First-principles data

formula, case, method, remark, thermodynamically stable charge state with the Fermi level at the Si valence band maximum [e], "q(E_F = E_C), Si [e]"
N on Si's site near the interface of nitrided SiO2 on Si(001), "Si side of interface 1, d = 4.2 Å", r²SCAN, one site in one model; shallow levels aren't counted, 0.00, -1
Ge on Si's site near the interface of HfO2/SiO2 on Si(001), "1.2 Å into the amorphous SiO2 from interface 2, the first interface of SiO2 with HfO2, at a site bonded to 4 O", TASK, one site in one model; shallow levels aren't counted; includes a wider rearrangement of the stack, 0.00, -2